Relaxed structures from a DFT study of Mg on B's site next to a vacancy of B in BN (F-43m)

They can include metastable forms, forms that only their symmetry keeps from distorting, and reference structures, such as a clean host or a free molecule. Many lattices were held, and may come from another functional. Learned potentials proposed many of the starting structures, and made any amorphous part.

A supercell with the defect (106 B, 1 Mg and 108 N atoms, charge -1, net moment 1 μB), relaxed in HSE06:
215
Lattice="0 10.8294 0 -10.8294 0 0 0 0 10.8294" pbc="T T T"
B -7.206 0.018 0.032
B -9.022 1.806 -0.001
B -5.399 1.81 -0.001
B -1.764 1.759 0.049
B -3.59 3.589 0.003
B -9.026 5.421 -0.001
B -1.812 5.4 0.001
B -3.612 7.217 0.004
B -0.02 7.205 0.037
B -5.42 9.026 0
B -1.783 9.042 0.034
N -6.286 0.935 0.902
N -2.674 0.877 0.893
N -8.108 2.721 0.908
N -4.493 2.704 0.898
N -0.88 2.673 0.893
N -9.929 4.503 0.899
N -6.311 4.511 0.901
N -2.706 4.491 0.899
N -8.13 6.317 0.901
N -4.514 6.308 0.902
N -0.938 6.282 0.904
N -6.319 8.128 0.9
N -2.724 8.105 0.91
N -4.504 9.927 0.9
N -9.811 0.996 1.032
N -10.063 7.99 1.035
N -0.957 9.843 1.01
N -8.002 10.056 1.025
B -5.403 0.003 1.806
B -10.816 1.788 1.826
B -7.202 1.817 1.814
B -3.594 1.795 1.801
B -9.02 3.616 1.809
B -5.407 3.611 1.802
B -1.802 3.595 1.803
B -7.225 5.423 1.799
B -3.613 5.407 1.804
B -0.007 5.404 1.807
B -9.061 7.21 1.815
B -5.424 7.223 1.8
B -1.82 7.206 1.817
B -3.612 9.018 1.811
B -0.051 8.982 1.841
B -7.213 9.053 1.813
B -1.773 10.782 1.81
B -8.974 0.018 1.856
N -4.5 0.904 2.704
N -0.896 0.895 2.718
N -9.919 2.723 2.727
N -6.303 2.717 2.71
N -2.701 2.699 2.702
N -8.118 4.516 2.709
N -4.511 4.508 2.706
N -0.907 4.497 2.705
N -9.934 6.284 2.735
N -6.321 6.318 2.706
N -2.72 6.3 2.713
N -8.127 8.124 2.709
N -4.519 8.116 2.711
N -9.92 9.921 2.725
N -6.288 9.931 2.732
N -2.728 9.918 2.732
N -8.093 0.94 2.759
N -0.942 8.087 2.766
B -7.2 0.005 3.623
B -9.009 1.822 3.627
B -5.403 1.807 3.607
B -1.8 1.796 3.606
B -7.213 3.618 3.609
B -3.608 3.606 3.607
B 0 3.615 3.614
B -9.03 5.413 3.617
B -5.418 5.416 3.607
B -1.811 5.404 3.609
B -7.228 7.226 3.605
B -3.62 7.212 3.611
B -0.013 7.2 3.623
B -9.025 9.022 3.607
B -5.413 9.026 3.617
B -1.825 9.007 3.624
B -10.822 10.821 3.607
B -3.614 10.822 3.613
N -9.921 0.91 4.512
N -6.3 0.91 4.517
N -2.712 0.903 4.508
N -8.111 2.724 4.519
N -4.507 2.708 4.511
N -0.904 2.711 4.507
N -9.927 4.517 4.518
N -6.313 4.516 4.512
N -2.71 4.505 4.512
N -8.123 6.32 4.516
N -4.518 6.312 4.514
N -0.912 6.298 4.521
N -9.93 8.114 4.515
N -6.321 8.122 4.517
N -2.726 8.109 4.523
N -8.115 9.929 4.515
N -4.52 9.925 4.521
N -0.909 9.922 4.512
B -9.017 0.004 5.402
B -5.416 0 5.42
B -10.827 1.816 5.397
B -7.203 1.812 5.408
B -3.61 1.804 5.411
B -9.019 3.628 5.406
B -5.411 3.612 5.414
B -1.806 3.61 5.412
B -7.219 5.421 5.414
B -3.613 5.411 5.415
B -0.003 5.417 5.421
B -9.028 7.224 5.418
B -5.421 7.218 5.415
B -1.814 7.204 5.411
B -7.224 9.027 5.419
B -3.627 9.018 5.408
B -0.005 9.017 5.402
B -1.815 10.826 5.396
N -8.105 0.915 6.295
N -4.513 0.904 6.318
N -0.913 0.913 6.286
N -9.921 2.735 6.286
N -6.308 2.712 6.317
N -2.708 2.708 6.312
N -8.118 4.518 6.313
N -4.51 4.51 6.318
N -0.904 4.513 6.318
N -9.931 6.325 6.326
N -6.317 6.317 6.317
N -2.713 6.308 6.32
N -8.129 8.129 6.324
N -4.518 8.118 6.315
N -0.914 8.107 6.298
N -9.93 9.931 6.295
N -6.325 9.93 6.326
N -2.732 9.921 6.29
B -0.012 0.014 7.15
B -7.232 0.009 7.226
B -9.001 1.848 7.155
B -5.412 1.804 7.222
B -1.806 1.806 7.202
B -10.823 3.619 7.207
B -7.211 3.619 7.216
B -3.607 3.607 7.22
B -9.021 5.418 7.217
B -5.414 5.415 7.22
B -1.805 5.414 7.224
B -7.222 7.222 7.221
B -3.617 7.213 7.22
B -0.009 7.233 7.228
B -9.039 9.04 7.224
B -5.416 9.021 7.219
B -1.843 9.003 7.162
B -3.617 10.823 7.209
N -9.9 0.987 7.987
N -0.978 9.904 7.997
N -6.319 0.905 8.124
N -2.704 0.9 8.104
N -8.112 2.721 8.107
N -4.502 2.702 8.125
N -0.899 2.707 8.102
N -9.926 4.514 8.118
N -6.309 4.512 8.12
N -2.702 4.503 8.126
N -8.127 6.308 8.106
N -4.511 6.311 8.121
N -0.904 6.321 8.126
N -6.308 8.128 8.107
N -2.717 8.114 8.111
N -9.945 8.17 8.139
N -8.168 9.948 8.137
N -4.513 9.927 8.12
B -10.787 1.805 8.933
B -1.801 10.788 8.944
B -9.117 0.123 8.95
B -7.221 1.81 9.023
B -3.596 1.787 9.02
B -9.018 3.613 9.017
B -5.407 3.607 9.023
B -1.787 3.597 9.02
B -10.825 5.42 9.029
B -7.217 5.418 9.022
B -3.605 5.41 9.025
B -9.01 7.231 9.03
B -5.416 7.219 9.024
B -1.805 7.227 9.03
B -7.231 9.011 9.03
B -3.607 9.022 9.025
B -0.116 9.119 8.962
B -5.418 10.825 9.029
N -0.677 0.689 9.709
N -10.381 10.408 9.703
N -8.065 8.064 9.848
N -8.139 0.917 9.921
N -4.503 0.9 9.923
N -9.924 2.699 9.909
N -6.311 2.71 9.924
N -2.653 2.653 9.922
N -8.119 4.513 9.923
N -4.494 4.494 9.925
N -0.9 4.501 9.924
N -9.931 6.317 9.93
N -6.303 6.303 9.925
N -2.708 6.312 9.926
N -4.512 8.12 9.925
N -0.91 8.144 9.927
N -6.319 9.932 9.931
N -2.694 9.927 9.914
B -10.82 3.597 10.817
B -7.213 3.616 10.826
B -5.408 5.409 10.826
B -7.235 7.234 10.811
Mg -9.309 9.285 10.765
B -3.593 10.819 10.818

A supercell with the defect (106 B, 1 Mg and 108 N atoms, charge -1, net moment 3 μB), relaxed in HSE06:
215
Lattice="0 10.8294 0 -10.8294 0 0 0 0 10.8294" pbc="T T T"
B -3.605 0.004 0.003
B -9.027 1.807 0.002
B -5.397 1.825 0.009
B -7.217 3.609 0.001
B -3.605 3.611 0.001
B -0.002 3.612 0
B -1.813 5.407 0.003
B -3.61 7.219 0
B -0.014 7.203 0.026
B -5.416 9.016 0.003
B -7.196 0.044 0.052
N -9.925 0.909 0.9
N -2.707 0.908 0.905
N -6.275 0.956 0.924
N -8.12 2.713 0.907
N -4.499 2.719 0.907
N -0.905 2.712 0.903
N -9.929 4.509 0.904
N -6.31 4.506 0.906
N -2.711 4.508 0.904
N -8.12 6.302 0.904
N -4.506 6.312 0.905
N -0.93 6.289 0.905
N -6.311 8.121 0.899
N -2.708 8.121 0.904
N -4.5 9.933 0.916
N -0.906 9.928 0.898
N -10.042 7.999 1.017
N -7.969 10.085 1.061
B -8.989 0.028 1.833
B -5.399 0.012 1.822
B -10.826 1.804 1.801
B -7.212 1.824 1.822
B -3.604 1.809 1.809
B -9.025 3.612 1.806
B -5.409 3.614 1.81
B -1.805 3.61 1.806
B -7.218 5.414 1.805
B -3.609 5.414 1.807
B -0.005 5.408 1.81
B -9.051 7.203 1.819
B -5.415 7.222 1.803
B -1.811 7.214 1.81
B -3.605 9.023 1.81
B -0.011 8.996 1.816
B -7.191 9.061 1.832
B -1.8 10.827 1.802
N -8.116 0.942 2.747
N -4.501 0.911 2.718
N -0.901 0.903 2.706
N -9.928 2.712 2.71
N -6.308 2.718 2.718
N -2.705 2.709 2.71
N -8.12 4.51 2.711
N -4.509 4.514 2.71
N -0.907 4.508 2.711
N -9.929 6.289 2.735
N -6.316 6.318 2.707
N -2.711 6.313 2.712
N -8.121 8.127 2.71
N -4.508 8.121 2.712
N -0.929 8.119 2.734
N -9.922 9.928 2.71
N -6.278 9.933 2.746
N -2.707 9.929 2.712
B -7.21 0.009 3.624
B -3.606 0.001 3.615
B -9.021 1.82 3.622
B -5.41 1.809 3.617
B -1.803 1.804 3.608
B -7.217 3.615 3.613
B -3.608 3.611 3.611
B -0.001 3.61 3.609
B -9.028 5.407 3.618
B -5.414 5.417 3.609
B -1.806 5.414 3.611
B -7.222 7.224 3.607
B -3.611 7.218 3.612
B -0.006 7.214 3.616
B -9.023 9.026 3.606
B -5.402 9.028 3.626
B -1.814 9.02 3.618
B -10.827 10.827 3.605
N -9.93 0.908 4.512
N -6.31 0.908 4.523
N -2.708 0.905 4.512
N -8.121 2.717 4.517
N -4.509 2.709 4.515
N -0.905 2.709 4.51
N -9.929 4.508 4.515
N -6.313 4.512 4.51
N -2.708 4.512 4.513
N -8.121 6.315 4.513
N -4.511 6.315 4.511
N -0.908 6.313 4.516
N -9.929 8.121 4.513
N -6.314 8.121 4.517
N -2.714 8.121 4.519
N -8.12 9.93 4.516
N -4.506 9.928 4.524
N -0.908 9.929 4.512
B -9.028 0.004 5.41
B -1.81 0.001 5.411
B -7.217 1.811 5.413
B -3.611 1.805 5.415
B -0.004 1.809 5.409
B -9.025 3.611 5.409
B -5.412 3.61 5.414
B -1.806 3.611 5.413
B -7.218 5.41 5.409
B -3.609 5.415 5.414
B -0.002 5.414 5.413
B -9.024 7.219 5.415
B -5.414 7.216 5.415
B -1.807 7.218 5.415
B -7.221 9.023 5.42
B -3.614 9.023 5.418
B -0.006 9.023 5.41
B -5.415 10.827 5.423
N -8.126 0.917 6.305
N -4.515 0.903 6.319
N -0.913 0.911 6.306
N -9.932 2.719 6.304
N -6.314 2.706 6.316
N -2.71 2.709 6.314
N -8.121 4.499 6.303
N -4.509 4.509 6.313
N -0.906 4.514 6.314
N -9.929 6.312 6.311
N -6.311 6.301 6.302
N -2.707 6.315 6.316
N -8.122 8.119 6.317
N -4.509 8.118 6.314
N -0.908 8.121 6.313
N -9.941 9.934 6.304
N -6.322 9.925 6.325
N -2.719 9.928 6.31
B -7.219 0.001 7.222
B -0.017 0.012 7.203
B -9.034 1.825 7.202
B -5.416 1.803 7.221
B -1.812 1.809 7.214
B -7.217 3.605 7.215
B -3.609 3.61 7.217
B -0.005 3.614 7.214
B -9.022 5.393 7.198
B -5.409 5.409 7.214
B -1.804 5.417 7.218
B -10.828 7.222 7.219
B -7.216 7.208 7.219
B -3.61 7.216 7.219
B -9.028 9.016 7.221
B -5.434 9.013 7.238
B -1.821 9.029 7.206
B -3.619 10.827 7.22
N -8.228 10.03 8.03
N -6.32 0.902 8.125
N -2.718 0.908 8.115
N -9.949 0.956 8.079
N -8.122 2.71 8.117
N -4.511 2.706 8.119
N -0.914 2.718 8.113
N -9.931 4.506 8.114
N -6.308 4.499 8.113
N -2.706 4.512 8.118
N -8.118 6.259 8.07
N -4.498 6.301 8.115
N -0.903 6.318 8.12
N -6.258 8.033 8.063
N -9.923 8.121 8.115
N -2.712 8.122 8.119
N -4.52 9.925 8.127
N -0.942 9.933 8.082
B -9.077 0.044 9
B -5.418 0.001 9.024
B -1.819 0.009 9.015
B -7.224 1.803 9.028
B -3.609 1.811 9.022
B -0.017 1.824 9.016
B -9.026 3.609 9.022
B -5.41 3.605 9.022
B -1.808 3.615 9.022
B -7.207 5.394 9.012
B -3.604 5.41 9.023
B 0 5.414 9.023
B -8.983 7.162 8.974
B -5.414 7.208 9.021
B -1.803 7.224 9.026
B -3.616 9.023 9.026
B -0.027 9.061 8.996
N -7.989 7.86 9.793
N -10.086 10.085 9.773
N -8.127 0.912 9.932
N -4.501 0.917 9.931
N -0.942 0.942 9.921
N -9.932 2.713 9.924
N -6.312 2.71 9.927
N -2.713 2.718 9.925
N -8.118 4.506 9.923
N -4.498 4.499 9.926
N -0.907 4.51 9.925
N -9.929 6.302 9.925
N -6.265 6.259 9.923
N -2.708 6.315 9.926
N -4.513 8.119 9.926
N -0.905 8.127 9.925
N -2.712 9.93 9.925
N -6.225 10.03 10.033
B -0.029 0.028 10.794
B -1.817 1.82 10.825
B -9.023 5.412 10.828
B -5.393 5.393 10.827
B -7.169 7.163 10.788
B -1.802 9.026 10.828
Mg -8.951 9.051 10.756
